surface step C₂H₅* + O* → C₂H₄* + OH* on the (101̄1) face of ruthenium by optB88-vdW//rev-vdW-DF2 (remark: the same calculation in rev-vdW-DF2 missed its lab check; a lower path, on which other bonds change too, may exist) => activation barrier from reactants adsorbed at infinite separation 1.25 eV
the reaction N2H4* + O* → NH2NH* + OH* on Mo(321) by rev-vdW-DF2 (remark: this method missed its lab check; the barrier may be too low, as DFT didn't follow the whole path) => activation barrier from reactants adsorbed at infinite separation 0.42 eV
surface step NH* + O* → OH* + N* over Al/Sc-terminated Al₃Sc(111) by r2SCAN+rVV10//rev-vdW-DF2 (remark: the same calculation in rev-vdW-DF2 missed its lab check) => activation barrier from reactants adsorbed at infinite separation 1.72 eV
Langmuir–Hinshelwood step H₂* + F* → HF* + H* on Al-terminated Al₃Ti(110) by rev-vdW-DF2 (remark: this method missed its lab check; the saddle has no imaginary mode on a rigid slab; DFT didn't follow the whole path) => activation barrier from reactants adsorbed at infinite separation 1.26 eV
surface step Rh(CH₂CHCH₂)₂* + O* → Rh(CH₂CHCH₂)(CH₂CHCH)* + OH* on the (211) face of rhodium by optB88-vdW//rev-vdW-DF2 (remark: the same calculation in rev-vdW-DF2 missed its lab check) => activation barrier from reactants adsorbed at infinite separation 1.44 eV
the reaction CH3CH2OH* + F* → CH3CH2O* + HF* on Ir(111) by RPBE//rev-vdW-DF2 (remark: a lower minimum lies just before the saddle; the top lies below the separated reactants or products) => activation barrier from reactants adsorbed at infinite separation 0.10 eV
elementary step Ti(C₂H₅)I₃* + H* ⟶ TiI₃* + C₂H₆* on Al-terminated γ-phase TiAl(110) by rev-vdW-DF2 (remark: this method missed its lab check; a much lower path may exist) => activation barrier from reactants adsorbed at infinite separation 1.45 eV
reaction PtF6* + Si* → PtF5* + SiF* on Si-terminated PtSi(011) (axes b < a < c) by r2SCAN+rVV10//rev-vdW-DF2 (remark: the same calculation in rev-vdW-DF2 missed its lab check; the surface itself rearranges; DFT didn't follow the whole path) => activation barrier from reactants adsorbed at infinite separation 0.90 eV
reaction Cu(acac)2* + H* → Cu(acac)* + Hacac* on Al-terminated θ-CuAl2(001), Hacac: acetylacetone (enol), acac: acetylacetonate by rev-vdW-DF2 (remark: this method missed its lab check; a bond is so stretched that an adsorbate may be little more than its pieces; the barrier may be far too high, as the path may not begin at the reactant's lowest pose) => activation barrier from reactants adsorbed at infinite separation 2.09 eV
the reaction MoO2Br2* + Si* → MoO2Br* + SiBr* on Si-terminated tetragonal MoSi2(112) precovered with 12.1 O per nm², 1.24 nm² cell by optB88-vdW//rev-vdW-DF2 (remark: the same calculation in rev-vdW-DF2 missed its lab check on clean surfaces' barriers; the surface itself rearranges; the layer rearranges into a higher form than its reference, and a lower one may exist; it may split as it lands; the layer has a lower arrangement that the search missed; the barrier may be too high, as the path starts above the reactants' lowest state; the saddle has no imaginary mode on a rigid slab; may include a further rebuilding of the surface) => activation barrier from reactants adsorbed at infinite separation 2.85 eV
reaction Ni(Me-amd)* + H* → Ni* + HMe-amd* on Si-terminated NiSi2(111), HMe-amd: N,N'-dimethylacetamidine, Me-amd: N,N'-dimethylacetamidinate by RPBE//rev-vdW-DF2 => activation barrier from reactants adsorbed at infinite separation 1.57 eV